{"formula": "KAlTe2", "sg": "I4/mcm", "case": "holes", "xc": "r²SCAN + SOC", "maximum power factor divided by relaxation time at room temperature [×10¹⁰ W/(m K² s)]": 12, "maximum power factor divided by relaxation time at 600 K [×10¹⁰ W/(m K² s)]": 28, "maximum power factor divided by relaxation time at 900 K [×10¹⁰ W/(m K² s)]": 39}
{"formula": "Wadsley–Roth Nb9O21(PO4)", "sg": "No. 82", "case": "holes", "xc": "r²SCAN + SOC", "maximum power factor divided by relaxation time at room temperature [×10¹⁰ W/(m K² s)]": 5.9, "maximum power factor divided by relaxation time at 600 K [×10¹⁰ W/(m K² s)]": 8.7, "maximum power factor divided by relaxation time at 900 K [×10¹⁰ W/(m K² s)]": 11}